Calculated properties

r²SCAN predicts that NiRhSb₆ in C2/m has a formation energy of -0.3 eV per atom.
r²SCAN predicts that Fe₅Co₆Ga in Immm has a formation energy of -0.2 eV per atom.
GGA-PBEsol gives Sr₂ZnS₃ in Pnma a formation energy of -1.7 eV per atom.
r²SCAN gives Ga₄C₃ in R3̄m a formation energy of 0.5 eV per atom.
r²SCAN gives Cs2PdC2 in P-3m1 a formation energy of -0.1 eV per atom.
r²SCAN gives IrZnIn in P4₂/mmc a formation energy of -0.3 eV per atom.
r²SCAN predicts that LiNi2Ru2CuSi2 in P-4m2 has a formation energy of -0.4 eV per atom.
r²SCAN gives InZr7N8 in Fm-3m a formation energy of -1.6 eV per atom.
HSEsol gives VP₄ in C2/c a formation energy of -0.5 eV per atom.
r²SCAN predicts that NaTbP₂S₆ in P1̄ has a formation energy of -1.1 eV per atom.
r²SCAN predicts that SrS₃ in Pc has a formation energy of -1.2 eV per atom.
r²SCAN+D4 predicts that Ta₂MoTe₆ in C2/m has a formation energy of -0.4 eV per atom.